First-principles data

gallium zinc oxide (amorphous, 1 Ga per 1 Zn), Ga atom (neighbours O at 1.84, 1.85 and 1.89 Å; nearest metal Zn at 2.94 Å; 1.62 Å from the defect) with the most spin in its sphere at an O vacancy with one H 3.2 Å away (charge 0; as H on metal; the missing O was bonded to 2 Ga and 1 Zn; the metals nearest to the vacant site are Ga at 1.6 Å, Zn at 1.7 Å, Zn at 2.6 Å, Ga at 3.1 Å and Ga at 3.2 Å) by LAK on r2SCAN geometries (remark: a learned potential made the glass; this form is never the stable one in HSE06) -> site-projected s spin magnetisation (PAW sphere) 0.104 electrons, p contribution to the atom's net spin in its projector augmented-wave (PAW) sphere 0.117 electrons, d spin density integrated over the atom's PAW sphere 0.005 electrons
a-In–Ga–Zn–O with cation ratio In:Ga:Zn = 4:1:1, In atom (neighbours O at 2.09, 2.13, 2.15, 2.20 and 2.26 Å; nearest metal Zn at 3.15 Å; 2.28 Å from the defect) at an O vacancy with one H 2.9 Å away (charge 0; as H on metal; the missing O was bonded to 3 In and 1 Zn; the metals nearest to the vacant site are In at 2.1 Å, In at 2.2 Å, Zn at 2.3 Å, In at 2.3 Å and In at 3.6 Å) by r2SCAN (remark: a learned potential made the glass; it may ionize in a larger cell; this form is never the stable one in HSE06) -> site-projected s spin magnetisation (PAW sphere) 0.007 electrons, p contribution to the atom's net spin in its projector augmented-wave (PAW) sphere 0.001 electrons, d spin density integrated over the atom's PAW sphere 0.002 electrons
gallium zinc oxide (amorphous, 5 Ga per 1 Zn), Ga atom (neighbours O at 1.83, 1.83, 1.85 and 1.86 Å; nearest metal Ga at 3.01 Å; 4.53 Å from the defect) at an O vacancy holding one H (charge 0; as H on metal; the missing O was bonded to 3 Ga; nearest metals Ga at 1.6 Å, Ga at 1.7 Å, Ga at 2.3 Å, Ga at 3.3 Å and Ga at 3.4 Å) by r2SCAN (remark: a learned potential made the glass; this form is never the stable one in HSE06) -> site-projected s spin magnetisation (PAW sphere) 0.002 electrons, p contribution to the atom's net spin in its projector augmented-wave (PAW) sphere 0.002 electrons, d spin density integrated over the atom's PAW sphere 0.000 electrons
a-In–Ga–Zn–O with cation ratio In:Ga:Zn = 3:2:1, Ga atom (neighbours O at 1.81, 1.82 and 1.85 Å; nearest metal Zn at 2.99 Å; 1.72 Å from the defect) at an O vacancy with one H 3.3 Å away (charge 0; as H on metal; the missing O was bonded to 1 Ga and 3 Zn; the metals nearest to the vacant site are Ga at 1.7 Å, In at 1.9 Å, Zn at 2.2 Å, Ga at 3.3 Å and In at 3.8 Å) by LAK on r2SCAN geometries (remark: a learned potential made the glass; this form is never the stable one in HSE06) -> site-projected s spin magnetisation (PAW sphere) 0.042 electrons, p contribution to the atom's net spin in its projector augmented-wave (PAW) sphere 0.065 electrons, d spin density integrated over the atom's PAW sphere 0.011 electrons